[HSE06] NiIr2 (Immm): cell volume per atom = 12.9 Å³ per atom
[GW (G0W0 from r2SCAN)] MgLiKSe2 (I-4m2): calculated energy gap = 4.29 eV
[PET-MAD-S 1.6 (machine-learned potential)] BaTiN2 (I-42d) (remark: without LO-TO splitting): top zone-centre optical mode = 821 cm^-1
[PET-MAD-S 1.6 (machine-learned potential)] ZrNb3C2P2 (P3m1): cell volume per atom = 14.1 Å³ per atom
[HSE06] ScRuCo2C (P4/mmm), +2% biaxial strain in the (001) plane (remark: doubtful; without LO-TO splitting): top zone-centre optical mode = 599 cm^-1
[PBEsol] Ba3OS2 (P-3m1), +2.4% axial strain along [1-100] at fixed cross-section (remark: without LO-TO splitting): top zone-centre optical mode = 287 cm^-1
[PBEsol] Mg2PdSi2 (P4/mbm): min. optical phonon freq. at Γ (imag. as negative) = 48.28 cm^-1
[r2SCAN] PdYAs (P-6m2): cell length a = 4.258 Å, unit-cell edge length c = 3.860 Å, mass density = 7.404 g/cm³, mean nearest-neighbor separation = 2.681 Å
[HSE06] GaV4CdC2 (P-6m2): N(E) within ~0.2 eV of EF = 0.311 states/eV per atom
[DD-r2SCANH] zinc blende AlAs, under biaxial strain of +1% in the (111) plane: calculated energy gap = 2.23 eV [expt.: unstrained AlAs (cubic, F-43m): band gap 2.16 eV (indirect)]
[PBEsol] CdZn3O2S2 (C2), under biaxial strain of +1% in the (001) plane: min. optical phonon freq. at Γ (imag. as negative) = 77.99 cm^-1
[PET-OMat-S (machine-learned potential)] CdHg2Zn2Se5 (I-4m2): min. optical phonon freq. at Γ (imag. as negative) = 23.54 cm^-1
[HSE06] AuK2Br2Cl2 (Cmmm): min. optical phonon freq. at Γ (imag. as negative) = 42.70 cm^-1
[HISS] Zn4Mg2Se5Te (P3m1): calculated energy gap = 2.03 eV
[HSE06] IrMoZrHf (F-43m): min. optical phonon freq. at Γ (imag. as negative) = 141.0 cm^-1
[HSE06] SrCr2C2 (I4/mmm) (remark: without LO-TO splitting): top zone-centre optical mode = 579 cm^-1